Computed values

## tetradymite-type Bi2Se2Te, point defect Ge_Se, substitution level 1/14
PBEsol+D3(BJ) results
remark: doubtful: it includes the strain energy of another functional's geometry
substitution energy: 1.60 eV